Calculated properties

amorphous SiO2 film surface with an areal OH density of 4.1/nm², reaction O-H* + Hf(NMe2)4 → O-Hf(NMe2)3* + HNMe2 (Hf(NMe2)4 = tetrakis(dimethylamido)hafnium) at a full inhibitor layer of 2,2,6,6-tetramethyl-3,5-heptanedione (enol) (bound by Hthd + OH* → C11H19O2* + H2O; 1.4 per nm²), less one molecule per cell,, supercell area 1.45 nm², p_gas = 10 Pa
functional: transition-state theory on HSE06-D3(BJ)//r²SCAN+rVV10
remark: not checked against measurements; one patch of a glass that a learned potential made; other bonds change too; the slab has a lower form; with estimated vibrations
Arrhenius activation energy for desorption of the gaseous product at 250 °C: 1.71 eV
log10 of the desorption rate constant of the gaseous product in s⁻¹ at 250 °C: 0.3

amorphous Si3N4 with 4.3 NH2 and 4.3 NH per nm², reaction N-H* + SiMe3(NEt2) → N-SiMe3* + HNEt2 (SiMe3(NEt2) = (diethylamino)trimethylsilane), 1.16 nm² cell, gas at 10 Pa
functional: transition-state theory on r²SCAN+rVV10
remark: not checked against measurements; its edge-sharing tetrahedra may be unusually reactive; one patch of a glass that a learned potential made; the slab has a lower form
Arrhenius activation energy for desorption of the gaseous product at 250 °C: 0.50 eV
log10 of the attempt frequency for desorption of the volatile product in s⁻¹ at 250 °C: 17.1
log10 of the desorption rate constant of the gaseous product in s⁻¹ at 250 °C: 12.2

amorphous HfO2 with 6.7 OH per nm², reaction O-H* + SiMe3(NEt2) → O-SiMe3* + HNEt2 (SiMe3(NEt2) = (diethylamino)trimethylsilane), 1.19 nm² cell, gas at 10 Pa
functional: transition-state theory on HSE06-D3(BJ)//r²SCAN+rVV10
remark: not checked against measurements; one patch of a glass that a learned potential made
Arrhenius activation energy for desorption of the gaseous product at 250 °C: 0.60 eV
log10 of the desorption rate constant of the gaseous product in s⁻¹ at 250 °C: 11.2

amorphous TiO2 film surface with an areal OH density of 4.1/nm², reaction O-H* + HfCl4 → O-HfCl3* + HCl at a full inhibitor layer of butanethiol (bound by BuSH + OH* → C4H9S* + H2O; 2.7 per nm²), supercell area 1.46 nm², p_gas = 10 Pa
functional: transition-state theory on HSE06-D3(BJ)//r²SCAN+rVV10
remark: not checked against measurements; one patch of a glass that a learned potential made; with estimated vibrations
Arrhenius activation energy for desorption of the gaseous product at 250 °C: 0.52 eV
log10 of the desorption rate constant of the gaseous product in s⁻¹ at 250 °C: 10.8

amorphous Al2O3 with 7.2 OH per nm², reaction C4H11O3Si* + H* → C4H10 + H2O3Si* at a full inhibitor layer of butyltrihydroxysilane (bound by Si(nBu)(OH)3 + OH* → SiC4H11O3* + H2O; 3.6 per nm²), 1.11 nm² cell
functional: transition-state theory on ωB97M-V//r²SCAN+rVV10
remark: r2SCAN+rVV10 missed its lab check on layers' densities and losses; one patch of a glass that a learned potential made; the slab has a lower form
Arrhenius activation energy for desorption of the gaseous product at 250 °C: 0.33 eV
log10 of the desorption rate constant of the gaseous product in s⁻¹ at 250 °C: 12.2